First-principles data

MoFeO4 (F-43m) by PBEsol → lattice constant a 8.436 Å
Mn (Cmcm) by r2SCAN → lattice constant a 2.444 Å, lattice constant b 9.168 Å, lattice constant c 7.469 Å, density 8.723 g/cm³, mean distance to the nearest neighbour 2.336 Å, shortest distance between two atoms 2.302 Å; vs expt.: Mn (cubic (complex), I-43m): density 7.44 g/cm³ (295 K)
Ta3B2 (P4/mbm), B-site F, 1 out of 12 by r2SCAN → lattice constant a 6.215 Å, lattice constant c 3.296 Å, mean distance from the doped site to its nearest neighbour 2.138 Å, change in volume per atom 1.315 %
pyrite-type PbO2 (Pa-3), Pb-site Mn, 1 out of 8 by r2SCAN → lattice constant a 5.283 Å, mean distance from the doped site to its 6 nearest neighbours 1.959 Å, change in volume per atom -4.602 %
Ga5NiIr6 (Immm) by PBEsol → lattice constant a 4.233 Å, lattice constant b 6.000 Å, lattice constant c 12.73 Å, density 16.03 g/cm³, mean distance to the nearest neighbour 2.580 Å, shortest distance between two atoms 2.557 Å
2H-ScCuO2 (P63/mmc), Ir substituting for Sc, 1 in 8 by HSE06 → lattice constant a 3.210 Å, lattice constant c 11.44 Å, mean distance from the doped site to its 6 nearest neighbours 2.100 Å, change in volume per atom -0.939 %
Zn3N2 (Ia-3), S substituting for N (site 2 of 2), 1 in 16 by r2SCAN → lattice constant a 9.840 Å, mean distance from the doped site to its 6 nearest neighbours 2.425 Å, change in volume per atom 3.889 %
In2La6NF (Fm-3m) by r2SCAN → lattice constant a 10.27 Å
SnGa5Ba5 (P-6m2), Ba-site Hf (14-fold site), 1 out of 15 by r2SCAN → lattice constant a 5.920 Å, lattice constant c 10.93 Å, mean distance from the doped site to its 14 nearest neighbours 3.360 Å, change in volume per atom -3.540 %
Ga4In4Se7Te (P1) by rVV10 → lattice constant a 4.025 Å, lattice constant b 6.977 Å, lattice constant c 16.98 Å
CdAs2 (P41212) by HSE06 → lattice constant a 5.645 Å, lattice constant c 20.76 Å, density 5.267 g/cm³, mean distance to the nearest neighbour 2.484 Å, shortest distance between two atoms 2.399 Å; vs expt.: CdAs2 (tetragonal, I4122): density 5.8 g/cm³
SrMg2Ag, (001) film, about 13 Å thick by PBEsol → lattice constant a 4.438 Å, lattice constant b 11.18 Å, mean distance to the nearest neighbour 2.911 Å, height between the outermost atoms 11.39 Å
BiPd2O4 (P-1), Bi-site In, 1 out of 4 by r2SCAN → lattice constant a 5.616 Å, lattice constant b 6.142 Å, lattice constant c 6.385 Å, mean distance from the doped site to its 7 nearest neighbours 2.344 Å, change in volume per atom -2.493 %
AlPt7 (Fm-3m), Al-site Ge, 1 out of 4 by r2SCAN → lattice constant a 7.848 Å, mean distance from the doped site to its 12 nearest neighbours 2.805 Å, change in volume per atom 0.380 %
SnSi7C8 (Pmm2), Ge substituting for Si (site 5 of 5), 7.14% Ge by HSE06 → lattice constant a 3.141 Å, lattice constant b 6.291 Å, lattice constant c 8.904 Å, mean distance from the doped site to its 4 nearest neighbours 1.976 Å, change in volume per atom 0.862 %
TaZn3 (P63/mmc) by r2SCAN → lattice constant a 5.509 Å, lattice constant c 8.932 Å, density 10.67 g/cm³, mean distance to the nearest neighbour 2.718 Å, shortest distance between two atoms 2.686 Å
Al2NP (P-4m2), N-site C, 1 out of 8 by r2SCAN → lattice constant a 3.437 Å, lattice constant c 5.039 Å, mean distance from the doped site to its 4 nearest neighbours 1.985 Å, change in volume per atom 0.516 %
WSrO4 (C2/c), Sr-site Zr, 1 out of 4 by PBEsol → lattice constant a 7.304 Å, lattice constant b 11.18 Å, lattice constant c 5.149 Å, mean distance from the doped site to its 8 nearest neighbours 2.211 Å, change in volume per atom -11.15 %
Ni5ZrSi (P4/mmm), Ni-site Fe (12-fold site), 1 out of 20 by r2SCAN → lattice constant a 3.685 Å, lattice constant c 6.451 Å, mean distance from the doped site to its 12 nearest neighbours 2.625 Å, change in volume per atom -0.247 %
Pd13Al9 (P-3m1), In substituting for Al (site 1 of 3), 1 in 18 by r2SCAN → lattice constant a 8.384 Å, lattice constant c 5.427 Å, mean distance from the doped site to its 8 nearest neighbours 2.730 Å, change in volume per atom 1.029 %
Cu2Co3Ru3 (Pmm2) by PBEsol → lattice constant a 4.147 Å, lattice constant b 5.110 Å, lattice constant c 4.473 Å, density 10.63 g/cm³, mean distance to the nearest neighbour 2.500 Å, mean distance from Cu to its 12 nearest neighbours 2.559 Å
SnIn5 (R32) by PBEsol → lattice constant a 5.711 Å, lattice constant c 16.46 Å
Al3NiRhRu (P4mm), Al-site Ga (next to 6 Al, 4 Ni and 4 Ru), 1 out of 12 by r2SCAN → lattice constant a 2.982 Å, lattice constant c 8.633 Å, mean distance from the doped site to its 14 nearest neighbours 2.707 Å, change in volume per atom 0.085 %
CoBa3C4 (P-1) by PBEsol → lattice constant a 4.002 Å, lattice constant b 4.767 Å, lattice constant c 8.699 Å, density 5.401 g/cm³, mean distance to the nearest neighbour 1.954 Å, mean distance from Co to its 2 nearest neighbours 1.813 Å